Calculated properties

Q: What does rVV10 give for Rh5Co [P-3m1]?
A: The lowest optical phonon at the zone centre (negative if imaginary) is 68.66 cm⁻¹.

Q: What does LDA give for Mg5S3Te2 [Immm]?
A: The formation energy is -1.16 eV/atom.

Q: What does PBEsol give for BaMo2O4 [Imma]?
A: The density is 6.904 g/cm³, the mean distance to the nearest neighbour is 2.163 Å, the lattice constant a is 7.080 Å, the lattice constant b is 7.082 Å, the lattice constant c is 7.545 Å and the mean distance from the Ba site to its 4 nearest neighbours is 2.477 Å.

Q: What does r2SCAN give for PbCdSn2TeSe3 [C2]?
A: The density is 6.799 g/cm³, the mean distance to the nearest neighbour is 2.941 Å, the lattice constant a is 8.611 Å, the lattice constant b is 17.24 Å, the lattice constant c is 7.426 Å and the β of the conventional cell is 125.2 °.

Task: estimate the HSE06 result for Zr4Ta2SiC4 [C2/m].
Answer: calculated band gap 0.00 eV

Task: estimate the HSE06 result for BaHfSb2O8 [C2/m] (with the lattice vectors of BaHfAs2O8).
Answer: calculated band gap 4.31 eV

Task: estimate the r2SCAN result for Co2NiGa [P4/mmm].
Answer: formation energy -0.13 eV/atom

Q: What does PBEsol+DMFT give for HfTaTi2O8 [C2/m]?
A: The largest lasting moment of a d shell in the paramagnet is 0.397 μB, the largest instantaneous moment of a d shell is 1.227 μB and the mass enhancement of the quasiparticles is 1.582.

Task: estimate the PBEsol result for Hf4ZrRh [P4/mmm] (uniaxially strained by -1% along [001]).
Answer: density of states within about 0.2 eV of the Fermi level 1.024 states/eV per atom, energy relative to the unstrained cell 0.529 meV/atom and uniaxial stress, positive in tension -0.654 GPa

Q: What does MACE-MPA-0+D3(BJ) (machine-learned potential) give for InGa3Al4Sb8 [R3m]?
A: The lowest optical phonon at the zone centre (negative if imaginary) is 21.30 cm⁻¹.

Task: estimate the HSE06 result for MnS6F2 [C2/m] (in the ferromagnetic phase).
Answer: largest spin moment on one atom 4.267 μB

Q: What does revTPSS give for In4P2BiSb [Pmm2]?
A: The formation energy is 0.01 eV/atom.